DFT results

(112̄0) Sc₂CuGeN₄ surface (P6̄m2), 8.5 Å thick; DFT (PBE); DOS within ~0.2 eV of E_F 0.132 states/eV per atom
InAlAsP (P3m1), (11-20) surface, 6.2 Å film; HSE06@PBE; computed lowest direct band-gap energy E_dir 2.119 eV
LaOs₂Si₂ (I4/mmm); r2SCAN+rVV10 (remark: doubtful: it includes the strain energy of another functional's geometry); ΔH_f -0.77 eV/atom
Cd₅Se₂Te₃ (Cm); bond-order (force field); atomic volume 31.3 A^3/atom
CuIn₂O₄ (I4₁/amd), neutral copper-site vacancy, 28 atoms per supercell, pure elements as reference; DFT (PBEsol); formation enthalpy 2.99 eV
(110) Pb₂SSe surface (P4mm), 15.3 Å thick; r2SCAN meta-GGA; EA 3.54 eV
beta-TaNO, phosphorus-for-oxygen substitution, site fraction 1/8; r2SCAN meta-GGA; substitutional energy 8.08 eV
IrCu₂Al₃ (Cmmm), neutral iridium-site vacancy, 24 atoms per supercell, pure elements as reference; DFT (PBEsol); formation enthalpy 1.71 eV